Computed values

With DFT (r2SCAN), we obtain for wurtzite magnesium telluride an electronic permittivity by r2SCAN of 4.96.
With DFT (r2SCAN), we obtain for 6H-rubidium magnesium hydride an electronic permittivity by r2SCAN of 3.29.
With DFT (r2SCAN), we obtain for Zn2CdS3 [Cmc2_1] an electronic permittivity by r2SCAN of 5.41.
Calculations on In2Zn5S8 [P2] with DFT (r2SCAN) yield an electronic permittivity by r2SCAN of 5.56.
Calculations on MgCaBaP2 [Cmc2_1] with DFT (r2SCAN) yield an electronic permittivity by r2SCAN of 7.49.
Calculations on Ga5P3Se3 [Pmm2] with DFT (r2SCAN) yield an electronic permittivity by r2SCAN of 8.21.
Calculations on SnCsS3 [P-1] with DFT (r2SCAN) yield an electronic permittivity by r2SCAN of 4.19.
With DFT (r2SCAN), we obtain for Li4Ge3SiO10 [P1] an electronic permittivity by r2SCAN of 2.61.